Computed values

At the DFT (r2SCAN) level, an O atom (bonded to 1 In and 2 Ga; 3.16 Å from the defect) at interstitial H (charge +1; as a hydroxyl; nearest metals In at 2.4 Å, Ga at 2.4 Å, Ga at 2.5 Å, In at 2.6 Å and In at 3.8 Å) in amorphous ternary oxide containing indium and gallium in a mole ratio of 1 to 1 (remark: not checked against measurements; a learned potential made the glass; without the cell's charged background, about 0.2 eV higher per unit of positive charge; with the core hole its sign may differ) shows an initial-state O 1s core-level shift (CLS) from the mean O binding energy in the defect-free film of 0.74 eV and an initial-state O 1s core-level shift (CLS) from the same atom's binding energy in the pristine structure of 0.30 eV.
At the ωB97M-V/SMD//B3LYP-D4 level, the cleavage of the Zr–O bond by H2O2 (O–O bond retained) in water for the Zr(OH)F2-OZr(OH)3 cluster model of ZrO2 (3 additional explicit water molecules, 1 M etchant, pathway in which the metal first binds the incoming group) (remark: this method missed its lab check; includes the metal's uptake of water; the metal may hold too few waters; forms with a further bridge, which can be much lower, were left out) shows an INT3 ΔE_el vs. isolated reactants (bond intact, new non-water group bound to the metal) of -189.8 kJ mol⁻¹, a relative electronic energy of TS4 (Zr–O bond breaking, separated reactants set to zero) of -128.9 kJ mol⁻¹ and a ΔE_el(separated reactants → product complex) of -147.2 kJ mol⁻¹.
At the RPBE//r²SCAN+rVV10 level, the ligand transfer F* + AlCl(CH3)2 → CH3* + AlFCl(CH3), which hands CH3 to a top Al atom (originally bonded to 6 F; already with 2 CH3 in place of as many F) on alpha-AlF3 (01-12), 6-fold coordinated site (periodic surface cell, 1.92 nm² in area) (remark: not checked against measurements; other bonds change too) shows a ΔE (separated reactants → separated products) of 0.60 eV, a reaction energy before product desorption, relative to the separated reactants of -0.43 eV and an E_des of the gaseous product of 1.03 eV.
According to r²SCAN ΔSCF, a Zn atom (neighbours O at 2.02, 2.04, 2.14 and 2.38 Å; H at 1.65 Å; nearest metal Ga at 2.82 Å; 1.65 Å from the defect) at an O vacancy with one H 2.3 Å away (charge -1; as H on metal; the missing O was bonded to 2 In and 1 Ga; the metals nearest to the vacant site are Ga at 1.4 Å, In at 1.8 Å, In at 2.2 Å, Ga at 3.3 Å and Zn at 3.5 Å) in a-InGaZnO4 (cooling rate 3 K/ps) (remark: not checked against measurements; a learned potential made the glass; metals trap two of the electrons, and in HSE06 such forms are almost never as stable as charge +1; without the cell's charged background, about 0.2 eV higher per unit of positive charge) has a Zn 2p core-level shift (CLS) from the mean Zn binding energy in the pristine film of -0.02 eV.
At the DD-PBE0 on HSE06 geometries level, the (H_i + Sc_Hf) complex in HfZrO4 (Pc, No. 7) (polar orthorhombic phase, Hf and Zr in alternate (001) planes, charge -1, spin 1/2, about C1 symmetry, nucleus: Zr with 7 O at 2.05 to 2.25 Å, 3.54 Å from the atom with the most spin) (remark: hardly checked against measurements for such a metal; this charge is never the stable one; the orbital term is left out, and may be large; the isotropic part lacks core polarization) shows a ⁹¹Zr anisotropic hyperfine coupling constant b (A∥ = a + 2b) of 0.97 MHz.
At the r²SCAN on HSE06 geometries level, Ni on Ti's site in rutile TiO2 (P42/mnm) (charge -2, spin 1, about D2h symmetry) shows a net unpaired spin on all nickel atoms combined of 1.65 electrons, a net unpaired spin on all oxygen atoms combined of 0.25 electrons and a net unpaired spin on all titanium atoms combined of 0.11 electrons.
According to ωB97M-V//ωB97X-D3(BJ), the gas-phase ion-pair formation e⁻ + Te(NH2)(OtBu) → Te(NH2)⁻ + OtBu⁺ (rearranged) + e⁻ (remark: not checked against measurements) has a 0 K thermochemical threshold energy of 6.63 eV.
At the DD-PBE0 on HSE06 geometries level, the (Si_Al + Ge_Al) complex in AlN (charge -1, spin 1/2, about Cs symmetry, nucleus: N with 1 Si at 1.68 Å and 2 Al at 1.84 Å, 2.62 Å from the atom with the most spin) (remark: this charge is never the stable one) shows a ¹⁴N Fermi contact hyperfine constant of 32.4 MHz, a ¹⁴N anisotropic hyperfine constant b (A∥ = a + 2b) of 3.43 MHz, a ¹⁴N nuclear quadrupole coupling constant of 0.98 MHz and a local spin population from Voronoi analysis of 0.081 electrons.
At the PBE0-D3(BJ)/SMD//B3LYP-D4 level, H2O2/F⁻ oxidation of the Si-Si bond in the silicon cluster model Si(SiH3)2F-SiH3, in water (3 more explicit waters, c(etchant) = 1 mol/L, etchant preassembled, oxidation in multiple steps) (remark: this method missed its lab check) shows an activation free energy at 25 °C (largest rise from the reactants or any earlier minimum) of 35.6 kJ mol⁻¹ and a common logarithm of the transition-state theory (TST) rate per bond per second with 1 molar pre-associated etchant at 25 °C of 6.5.
At the DD-r²SCAN level, the (Ti_Si + Mg_Si) complex in beta-Si3N4 (M_tot = 1 μ_B at q = -1, M_tot = 0 μ_B at q = -2) shows a ΔQ (-1/-2) of 1.09 amu^½ Å and a maximum displacement of any atom between the q = -1 and q = -2 geometries of 0.10 Å.
At the G0W0@ωB97X-D3(BJ)//ωB97X-D3(BJ) level, gaseous C2F5I (name: pentafluoroiodoethane) (remark: not checked against measurements) shows a negative of the energy of occupied level 10 relative to vacuum, counted from the highest, degenerate levels grouped of 21.1 eV, a negative of the energy of occupied level 11 relative to vacuum, counted from the highest, degenerate levels grouped of 21.3 eV, a negative of the energy of occupied level 12 relative to vacuum, counted from the highest, degenerate levels grouped of 22.7 eV, a negative of the energy of occupied level 13 relative to vacuum, counted from the highest, degenerate levels grouped of 23.6 eV, a negative of the energy of occupied level 14 relative to vacuum, counted from the highest, degenerate levels grouped of 26.0 eV and a negative of the energy of occupied level 15 relative to vacuum, counted from the highest, degenerate levels grouped of 38.9 eV.
According to TASK, oxygen vacancy near the a-La2O3/a-HfO2 interface (distance to interface 1 = 5.4 Å, in a-HfO2, Hf coordination number 3) (remark: one site in one model; not converged with the cell's size; a lower structure may be missing; the same calculation in HSE06 missed its lab check) has a thermodynamic transition level ε(+2/0) relative to the valence band maximum of amorphous La2O3 of 3.42 eV.
At the PBEsol ΔSCF on r²SCAN+rVV10 geometries level, an F atom (bonded to Cl; accepting an H bond from O) of intact adsorbed ClF3 on hydroxylated wurtzite ZnO(0001), with 5.6 bridging OH per nm² (coverage 0.92 per nm²) (remark: not checked against measurements; the slab has an unscreened polarization field; partly dissociated, with a bond stretched by over 18%; at best metastable, as a reacted form is lower; a bond of the surface opens; less sure, as electrons probably drifted into a level that the hole pulls down) shows a F 1s core-electron binding energy shift (ΔCEBE) from F attached to Cl by a bond of 1.61 Å in gaseous ClF3 of -7.97 eV.
At the r²SCAN+rVV10 on rev-vdW-DF2 geometries level, an ordered monolayer of the phosphonic acid C12H27O3P (R-PO(OH)2 → RPO3H* + ½ H2, R = dodecyl) on theta-TaN(0001) terminated by Ta (remark: not checked against measurements; the uncoated surface has a lower, rebuilt form; a small difference, which magnifies errors; at one density or more, a head's P has sunk onto the metal, so it's no plain phosphonate; at one density or more, a packing with broken molecules is lower, so the layer may not last; at one density or more, a proton has passed between the heads, so the equation gives their average form; at one density or more, a packing that reacted further is lower, so the layer may not last) shows an incremental reaction energy per added molecule (3.36 → 3.84 nm⁻², negative if exothermic) of -6.9 eV.
At the rev-vdW-DF2 level, the reaction Cu(hfac)(vtms)* → Cu(vtms)* + hfac* on Al-terminated θ-CuAl2(001) precovered with 13.7 H per nm² (1.83 nm² cell, hfac: hexafluoroacetylacetonate, vtms: vinyltrimethylsilane, SiC5H12) (remark: this method missed its lab check on clean surfaces' barriers; the surface itself rearranges; the layer rearranges into a higher form than its reference, and a lower one may exist; it may split as it lands; may include a further rebuilding of the surface) shows an activation energy from the adsorbed reactant of 0.04 eV.
At the optB88-vdW//rev-vdW-DF2 level, CH3O adsorbed on (CH3)3CN-precovered Mo(321) with 3.0 (CH3)3CN per nm² (slab area 1.67 × 10⁻¹⁴ cm² per cell) (remark: the same calculation in rev-vdW-DF2 missed its lab check on clean surfaces; the layer has a lower arrangement that the search missed; the search may have missed a lower arrangement of the layer; the clean surface's cell may differ in width) shows a change in adsorption energy relative to the clean surface (positive = weaker binding) of 0.16 eV.